Crystal, Symmetry, System, Theory, Result
vacancy-ordered double perovskite caesium hexachloroplumbate(IV), -, "(110) surface, d_slab = 3.8 Å", HSE06@PBE, calculated electronic band gap 2.91 eV
GaInAs2, "P3m1, no. 156", "(11-20) surface, d_slab = 6.2 Å", PET-OMat-S (machine-learned potential), E_surf 0.43 J/m^2
Pb4PdFe, "I422, no. 97", -, DFT (PBE), DOS within ~0.4 eV of E_F 0.751 states/eV per atom; spin polarisation near the Fermi level -40.00 %; largest on-site spin moment 2.563 μB
wolfram, -, "(110)-oriented slab, thickness ≈ 11 Å, Nb substituted for the outermost W", DFT (PBEsol), DOS within ~0.2 eV of E_F 0.668 states/eV per atom